Simulation summary

Task: estimate the DFT-r2SCAN result for scandium phosphide (Fm-3m, no. 225) (in the GaP lattice).
Answer: B0 156 GPa